First-principles data

Compound & Space group & Case & Method & Remark & Result \\
\hline
ScYSi$_{2}$O$_{7}$ & C2 & neutral missing oxygen atom (site 2 of 4), 33-atom cell & r²SCANh & - & calculated widest gap in the density of states around E$_{F}$ 3.969 eV; calculated E$_{gap}$ (HOMO-LUMO) 3.969 eV \\
Ni6AuCu2Sn3 & P-3m1 & (10-10) surface, 3.6 Å film & DFT (PBEsol) & - & mean density of states in a window of roughly ±0.2 eV centred on E$_{F}$ 0.629 states/eV per atom \\
MoW$_{2}$S$_{3}$Se$_{3}$ & Cm & 2D sheet, 2 layers & HSE06@PBE & - & calculated minimum direct band gap 1.952 eV \\
ordered InSb$_{0.5}$As$_{0.5}$(100) & P-4m2 & 20.4 Å film & PBEsol0 & - & EA 4.14 eV \\
ordered AlAs$_{0.5}$Sb$_{0.5}$ & R3m & neutral aluminum-on-antimony antisite, 28-atom cell & PBEsol+D3 & - & calculated E$_{gap}$ (HOMO-LUMO) 0.000 eV \\
ScLuSi$_{2}$O$_{7}$ & C2 & neutral missing oxygen atom (site 3 of 4), 33-atom cell & HSE06 hybrid DFT & - & calculated widest gap in the density of states around E$_{F}$ 5.494 eV; calculated E$_{gap}$ (HOMO-LUMO) 5.494 eV \\
CuPt-ordered GaAlAs2 & R3m & Si substituting for Ga, 1 in 7 & DFT (PBE) & - & substitution energy E$_{sub}$ 1.44 eV \\
SnPtSe4 & P2/m & - & PET-MAD-S 1.6 (machine-learned potential) & doubtful: it includes the strain energy of another functional's geometry & formation energy per atom -0.41 eV atom⁻¹ \\